compound, symmetry, method, magnetization M [Bohr magnetons per atom]
potassium hexafluoroarsenate, "P63mc, #186", DFT (PBE), 0.00